DFT results

TaNbV2Se6 [R3]
functional: PBEsol
density: 7.237 g/cm³
mean distance to the nearest neighbour: 2.518 Å
lattice constant a: 6.196 Å
lattice constant c: 17.59 Å
mean distance from the Se site to its 4 nearest neighbours: 2.549 Å

FeCo3 [I4/mmm]
functional: r²SCAN
density: 8.739 g/cm³
mean distance to the nearest neighbour: 2.496 Å
lattice constant a: 3.548 Å
lattice constant c: 7.024 Å
mean distance from the Co site to its 12 nearest neighbours: 2.500 Å

PbSiC2 [Pmm2]
functional: r²SCAN+rVV10
density: 6.867 g/cm³
mean distance to the nearest neighbour: 1.889 Å
lattice constant a: 2.671 Å
lattice constant b: 3.138 Å
lattice constant c: 7.481 Å
mean distance from the Pb site to its 4 nearest neighbours: 2.596 Å

Pu2SOCl2 [P-4m2]
functional: PBEsol
density: 8.185 g/cm³
mean distance to the nearest neighbour: 2.692 Å
lattice constant a: 4.418 Å
lattice constant c: 6.311 Å
mean distance from the Cl site to its first shell of neighbours: 2.896 Å

IrYF6 [R-3]
functional: PBEsol
density: 4.970 g/cm³
mean distance to the nearest neighbour: 2.016 Å
mean distance from the Y site to its 6 nearest neighbours: 2.159 Å

PtPdSb4 [P4/mmm]
functional: r²SCAN
density: 9.127 g/cm³
mean distance to the nearest neighbour: 2.850 Å
lattice constant a: 4.662 Å
lattice constant c: 6.602 Å
mean distance from the Sb site to its 4 nearest neighbours: 2.856 Å

MoWCoNi2Si4 [C2], C2 ordering, 100% unlike pairs
functional: r²SCAN
density: 7.549 g/cm³
mean distance to the nearest neighbour: 2.331 Å
lattice constant a: 6.685 Å
lattice constant b: 12.16 Å
lattice constant c: 6.688 Å
β of the conventional cell: 113.1 °

GePb4C4Sn [I-4]
functional: r²SCAN
density: 8.772 g/cm³
mean distance to the nearest neighbour: 2.302 Å
lattice constant a: 8.602 Å
lattice constant c: 5.466 Å
mean distance from the Pb site to its 3 nearest neighbours: 2.332 Å

ruthenium dioxide (RuO2) [C2/m]
functional: r²SCAN
density: 6.634 g/cm³
mean distance to the nearest neighbour: 1.936 Å
lattice constant a: 13.93 Å
lattice constant b: 3.093 Å
lattice constant c: 4.648 Å
β of the conventional cell: 93.77 °
measured: RuO2 (P42/mnm): density 7.05 g/cm³

C2Br6Se [P21/m], at a pressure of 3 GPa
functional: r²SCAN+D3(BJ)
density: 4.292 g/cm³
mean distance to the nearest neighbour: 1.918 Å
mean distance from the Br site to its first shell of neighbours: 2.099 Å

Co2PtSiO4 [Fmm2]
functional: HSE06
density: 6.890 g/cm³
mean distance to the nearest neighbour: 1.791 Å
lattice constant a: 6.425 Å
lattice constant b: 6.747 Å
lattice constant c: 9.007 Å
mean distance from the Pt site to its 2 nearest neighbours: 2.016 Å

LiZrCu4 [F-43m]
functional: r²SCAN
density: 7.058 g/cm³
mean distance to the nearest neighbour: 2.576 Å
lattice constant a: 6.921 Å
mean distance from the Li site to its 16 nearest neighbours: 2.900 Å